First-principles data

zincblende SiGe (F4̄3m, No. 216) by PET-MAD-S 1.6 (machine-learned potential) -> mixing energy relative to Si and Ge in the Fd3̄m structure 9.045 meV/atom